{"compound": "(1 1 0)-oriented AgAlCd2Se4 surface", "space_group": "I-42m, no. 121", "method": "DFT (r2SCAN)", "surface energy γ [J/m2]": 0.40}